With HSE06, we obtain for an ultrathin sheet of Mg2PBr a calculated smallest direct gap of 1.525 eV.